polar orthorhombic ZrO2 (Pca21) with clustered Ce dopants on 12.5% of the cation sites, mechanically free, Zr28Ce4O64 cell, monodomain, long axis as 1, polarization as 3, sign of P taken from the fluorite reference | r2SCAN+rVV10 (remark: not checked against measurements) | C11 346 GPa | C22 378 GPa | C33 369 GPa | C23 131 GPa | C13 115 GPa | C12 142 GPa
a-MoO3 with 4.1 OH/nm² (Mo native oxide model), reaction O-H* + Hf(NMe2)4 → O-Hf(NMe2)3* + HNMe2 (Hf(NMe2)4 = tetrakis(dimethylamido)hafnium) at a full inhibitor layer of aniline (bound by aniline + OH* → C6H6N* + H2O; 2.7 per nm²), slab cell with a surface area of 1.46 nm² | optB88-vdW//r2SCAN+rVV10 (remark: not checked against measurements; a structure isn't fully relaxed; one patch of a glass that a learned potential made) | ΔE_rxn (separated reactants → separated products) -2.12 eV
AlN (P63mc), ordered alloy with Si on 1 of 8 Al sites, wurtzite structure, neutral Al7SiN8 cell of symmetry P3m1, in tension along [0001], other stresses relaxed | HSE06 on r2SCAN geometries (remark: not checked against measurements; earlier instabilities weren't tested) | ideal tensile strength estimated at the r2SCAN peak strain 32.4 GPa
gas-phase reaction Si(CH3)3(OC(CF3)(CHC(CF3)(O))) → Hhfac + Si(CH2)(CH3)2, Hhfac: hexafluoroacetylacetone (enol) | ωB97M(2)//ωB97M-V (remark: the same calculation in ωB97M-V missed its lab check on main-group barriers) | transition-state enthalpy relative to reactants at 298 K, one step 298.6 kJ/mol
Hf0.5Zr0.5O2 (polar orthorhombic Pca2₁) doped with Gd on 6.25% of the cation sublattice and charge-balanced by vacancies on 1.56% of O sites, (111) film, -2% biaxial strain, Hf15Zr15Gd2O63 SQS cell, homogeneous polarization switching via the tetragonal phase | r2SCAN+rVV10 (remark: this method missed its lab check; real films switch at far lower fields) | ideal coercive field from the steepest point of the switching energy profile, forward 8.6 MV/cm | E_c (intrinsic, max. path slope, backward) 6.9 MV/cm
reaction 7/6 Al(CH3)3(g) + TiI4(g) → TiAl(s) + 1/6 AlI3(g) + 7/2 CH3I(g) | rev-vdW-DF2 (remark: this method missed its lab check, putting depositions too far uphill) | reaction energy (electronic) 3.17 eV | ΔG at 200 °C with each gas at 1 bar 2.57 eV | ΔG at 300 °C with each gas at 1 bar 2.44 eV | ΔG at 400 °C with each gas at 1 bar 2.32 eV
C on Se's site in free-standing monolayer GeSe (puckered) | dielectric-dependent range-separated hybrid r2SCAN (remark: such values missed their lab check) | charge-state transition level (0/-1) referenced to the VBM 1.41 eV | charge-state transition level (0/-1) under the CBM 1.25 eV | defect level ε(0/-1) with respect to the vacuum level -4.11 eV | charge-state transition level (-1/-2) referenced to the VBM 2.22 eV | charge-state transition level (-1/-2) under the CBM 0.43 eV | defect level ε(-1/-2) with respect to the vacuum level -3.29 eV
InGaZnO4 in a low-density amorphous state at 5.53 g/cm³, O atom (bonded to 1 In, 2 Ga and 1 Zn at 1.84 to 2.41 Å), pristine, quenched model 1 | r²SCAN (remark: such values missed their lab check; a learned potential made the glass) | nuclear quadrupole coupling constant C_Q of ¹⁷O -3.48 MHz | electric-field-gradient (EFG) asymmetry η 0.54
polar dissociation of an isolated WO2H2 molecule to WO2H⁺ and H⁻ by electron impact | B2GP-PLYP-D3(BJ)//ωB97X-D3(BJ) (remark: not checked against measurements) | 0 K thermochemical limit for the reaction 11.68 eV
SiMe3Cl adsorbed on bare α-quartz SiO2(0001), closed by siloxane bridges, molecularly adsorbed at 0.70 per nm² | r2SCAN+rVV10 (remark: not checked against measurements) | E_ad (negative values indicate attraction to the surface) -0.34 eV
an isolated pair of neutral Ga and Xe atoms, lowest electronic state found, relative to the separate atoms | scalar-relativistic r2SCAN (remark: not checked against measurements) | E_int at R = 2.2 Å 2.528 eV | E_int at R = 2.4 Å 1.246 eV | E_int at R = 2.6 Å 0.583 eV | E_int at R = 2.8 Å 0.245 eV | E_int at R = 3 Å 0.079 eV | E_int at R = 3.25 Å -0.009 eV
chlorinated monoclinic HfO2(-111), with 2.3 terminal Cl and 6.9 bridging Cl per nm², reaction Cl* + BuSH → SBu* + HCl (BuSH = butanethiol), 1.31 nm² cell | r2SCAN+rVV10 (remark: not checked against measurements; includes the strain of a crowded layer) | energy of the adsorbed products relative to the separated reactants 0.14 eV | ΔE_rxn (separated reactants → separated products) 0.51 eV | desorption energy of the gaseous by-product 0.37 eV